{"compound": "aqueous cleavage of the Si-O bond of Si(OH)-O at a corner of the cube Si8O12, whose other corners bear H (a cluster model of SiO2) by HF with H3O⁺", "system": "3 extra explicit H2O, [preassociated etchant] = 1 M, associative mechanism", "method": "ωB97M-V/SMD//B3LYP-D4", "remark": "this method missed its lab check; in ωB97M-V/SMD it lies below a neighboring minimum, so is no barrier from that side", "ΔG_TS2 (Si-O breaking + H transfer, T = 25 °C, relative to the free reactants) [kJ mol⁻¹]": 62.2}
{"compound": "NH2NH adsorbed on Ru(10-15) precovered with 8.9 NH per nm²", "system": "1.35 nm² cell", "method": "optB88-vdW//rev-vdW-DF2", "remark": "the same calculation in rev-vdW-DF2 missed its lab check on clean surfaces", "formation energy ΔEf with respect to gaseous NH₃ and H₂ [eV]": 1.32, "E_ads − E_ads(clean surface), positive if weaker [eV]": 1.34}
{"compound": "short-circuited WN(0001)/Hf₀.₅Zr₀.₅O₂(001)/WN(0001) capacitor with a polar Pca2_1 film and N-terminated electrodes", "system": "tFE = 8 cation layers, ordered alloy, WN (NiAs type) strained to match the FE, single domain, abrupt electrode/FE interfaces, P = 0 for cubic fluorite", "method": "PBEsol in Quantum ESPRESSO on r2SCAN+rVV10 geometries", "remark": "not checked against measurements; the electrode is strained by up to 7.2%; the relaxation didn't fully converge; an electrode reconstructed", "normal component of the electric field within the film (negative if directed against the polarisation) [MV/cm]": 10.6}
{"compound": "hydroxylated monoclinic HfO₂(-111) surface (2.3 terminal OH/nm², 2.3 bridging OH/nm²)", "system": "intact adsorbed SiCl2, adsorbate coverage of 0.76 per nm²", "method": "r2SCAN on r2SCAN+rVV10 geometries", "remark": "at best metastable, as a reacted form is lower", "adsorbate-induced VL shift vs. the surface before adsorption [eV]": 0.74}